{"formula": "monoclinic ordered Si₀.₅Ge₀.₅", "sg": "Cm", "case": "+0.8% axial strain in the [010] direction", "xc": "SevenNet-0 (machine-learned potential)", "energy relative to the unstrained cell [meV/atom]": 0.359, "uniaxial stress, positive in tension [GPa]": 0.667}
{"formula": "Sc3YB2N6", "sg": "Cm", "case": "-1% biaxial strain in the (100) plane", "xc": "PET-OMAD-S (machine-learned potential)", "energy relative to the unstrained cell [meV/atom]": 1.824, "mean in-plane stress, positive in tension [GPa]": -1.969}